Simulation summary

Compound; Space group; Method; Result
Cu₂HfSeS₂; C2/m; r2SCAN + SOC; "spin-splitting energy ΔE (VB) 0.00 meV; coefficient α of the SOC-induced valence-band spin splitting 0.00 eV Å; conduction band spin-splitting energy 0.00 meV; coefficient α of the linear-in-k spin splitting in the conduction band 0.00 eV Å"
Rb₂Ba₆Sb₅HO; I4/mcm; r2SCAN + SOC; "spin-splitting energy ΔE (VB) 0.00 meV; coefficient α of the SOC-induced valence-band spin splitting 0.00 eV Å; conduction band spin-splitting energy 0.00 meV; coefficient α of the linear-in-k spin splitting in the conduction band 0.00 eV Å"
Li₂NbVOs₂Ge₂; P4̄m2; r2SCAN + SOC; "spin-splitting energy ΔE (VB) 0.00 meV; coefficient α of the SOC-induced valence-band spin splitting 0.18 eV Å; conduction band spin-splitting energy 0.00 meV"
SrGa2TiO6; C2/c; r2SCAN + SOC; "spin-splitting energy ΔE (VB) 0.00 meV; coefficient α of the SOC-induced valence-band spin splitting 0.00 eV Å; conduction band spin-splitting energy 0.00 meV; coefficient α of the linear-in-k spin splitting in the conduction band 0.00 eV Å"
lithium magnesium alanate; P2₁/c; r2SCAN + SOC; "spin-splitting energy ΔE (VB) 0.00 meV; coefficient α of the SOC-induced valence-band spin splitting 0.00 eV Å; conduction band spin-splitting energy 0.00 meV; coefficient α of the linear-in-k spin splitting in the conduction band 0.00 eV Å"
PtBrCl₃; Cc; r2SCAN + SOC; "spin-splitting energy ΔE (VB) 49 meV; coefficient α of the SOC-induced valence-band spin splitting 0.13 eV Å; conduction band spin-splitting energy 12 meV"
CaY₂O₄; Cmcm; r2SCAN + SOC; "spin-splitting energy ΔE (VB) 0.00 meV; coefficient α of the SOC-induced valence-band spin splitting 0.00 eV Å; conduction band spin-splitting energy 0.00 meV; coefficient α of the linear-in-k spin splitting in the conduction band 0.00 eV Å"
C₂₄H₂₄BN; I4̄2m; r2SCAN + SOC; "spin-splitting energy ΔE (VB) 0.00 meV; conduction band spin-splitting energy 0.00 meV"
antifluorite rubidium selenide; -; r2SCAN + SOC; "spin-splitting energy ΔE (VB) 0.00 meV; coefficient α of the SOC-induced valence-band spin splitting 0.00 eV Å; conduction band spin-splitting energy 0.00 meV; coefficient α of the linear-in-k spin splitting in the conduction band 0.00 eV Å"
C₆H₄AgNO₂; P2₁/c; r2SCAN + SOC; "spin-splitting energy ΔE (VB) 0.00 meV; coefficient α of the SOC-induced valence-band spin splitting 0.00 eV Å; conduction band spin-splitting energy 0.00 meV; coefficient α of the linear-in-k spin splitting in the conduction band 0.00 eV Å"
CsSrVS4; P21/m; r2SCAN + SOC; "spin-splitting energy ΔE (VB) 0.00 meV; coefficient α of the SOC-induced valence-band spin splitting 0.00 eV Å; conduction band spin-splitting energy 0.00 meV; coefficient α of the linear-in-k spin splitting in the conduction band 0.00 eV Å"
BaCu₂S₂; I4/mmm; r2SCAN + SOC; "spin-splitting energy ΔE (VB) 0.00 meV; coefficient α of the SOC-induced valence-band spin splitting 0.00 eV Å; conduction band spin-splitting energy 0.00 meV; coefficient α of the linear-in-k spin splitting in the conduction band 0.00 eV Å"
BiCuGe₂S₆; C2/c; r2SCAN + SOC; "spin-splitting energy ΔE (VB) 0.00 meV; coefficient α of the SOC-induced valence-band spin splitting 0.00 eV Å; conduction band spin-splitting energy 0.00 meV; coefficient α of the linear-in-k spin splitting in the conduction band 0.00 eV Å"
vacancy-ordered double perovskite cesium hexachlorotitanate; -; r2SCAN + SOC; "spin-splitting energy ΔE (VB) 0.00 meV; coefficient α of the SOC-induced valence-band spin splitting 0.00 eV Å; conduction band spin-splitting energy 0.00 meV; coefficient α of the linear-in-k spin splitting in the conduction band 0.00 eV Å"
C₂H₁₅MgNO₁₁S; P1̄; r2SCAN + SOC; "spin-splitting energy ΔE (VB) 0.00 meV; coefficient α of the SOC-induced valence-band spin splitting 0.00 eV Å; conduction band spin-splitting energy 0.00 meV; coefficient α of the linear-in-k spin splitting in the conduction band 0.00 eV Å"
beta-lithium phosphate; Pmn2₁; r2SCAN + SOC; "spin-splitting energy ΔE (VB) 0.00 meV; conduction band spin-splitting energy 0.00 meV"
Tl₄Sn₅S₁₂; P1̄; r2SCAN + SOC; "spin-splitting energy ΔE (VB) 0.00 meV; coefficient α of the SOC-induced valence-band spin splitting 0.00 eV Å; conduction band spin-splitting energy 0.00 meV; coefficient α of the linear-in-k spin splitting in the conduction band 0.00 eV Å"
Ga2Sn2Se5; Pna21; r2SCAN + SOC; "spin-splitting energy ΔE (VB) 0.00 meV; coefficient α of the SOC-induced valence-band spin splitting 0.08 eV Å; conduction band spin-splitting energy 56 meV"
Rb₂TlCd₂Br₇; I4/mmm; r2SCAN + SOC; "spin-splitting energy ΔE (VB) 0.00 meV; coefficient α of the SOC-induced valence-band spin splitting 0.00 eV Å; conduction band spin-splitting energy 0.00 meV; coefficient α of the linear-in-k spin splitting in the conduction band 0.00 eV Å"
K₃Y₂AcO₆; C2/m; r2SCAN + SOC; "spin-splitting energy ΔE (VB) 0.00 meV; coefficient α of the SOC-induced valence-band spin splitting 0.00 eV Å; conduction band spin-splitting energy 0.00 meV; coefficient α of the linear-in-k spin splitting in the conduction band 0.00 eV Å"
SrAsSe2F; P4/nmm; r2SCAN + SOC; "spin-splitting energy ΔE (VB) 0.00 meV; coefficient α of the SOC-induced valence-band spin splitting 0.00 eV Å; conduction band spin-splitting energy 0.00 meV; coefficient α of the linear-in-k spin splitting in the conduction band 0.00 eV Å"
Ba₂TeS; P6₃/mmc; r2SCAN + SOC; "spin-splitting energy ΔE (VB) 0.00 meV; coefficient α of the SOC-induced valence-band spin splitting 0.00 eV Å; conduction band spin-splitting energy 0.00 meV; coefficient α of the linear-in-k spin splitting in the conduction band 0.00 eV Å"
BaCaNb₄O₁₂; P4/mmm; r2SCAN + SOC; "spin-splitting energy ΔE (VB) 0.00 meV; coefficient α of the SOC-induced valence-band spin splitting 0.00 eV Å; conduction band spin-splitting energy 0.00 meV; coefficient α of the linear-in-k spin splitting in the conduction band 0.00 eV Å"
K₂CdSnCl₆; R3; r2SCAN + SOC; "spin-splitting energy ΔE (VB) 0.00 meV; conduction band spin-splitting energy 0.00 meV"